Simulation summary

## F-43m AlAs with [Sn_Al] = 1.4×10²¹ cm⁻³ (6.25% of Al sites), periodic dopants in the neutral charge state, lattice vectors of the r2SCAN-relaxed undoped host, spin-orbit effects omitted
LAK on r²SCAN geometries results
remark: not checked against measurements; its carriers are neither clearly free nor bound
total spin moment per impurity: 0.55 Bohr magnetons
Sn magnetic moment: 0.08 Bohr magnetons
magnetic moment on the ligands of Sn: 0.12 Bohr magnetons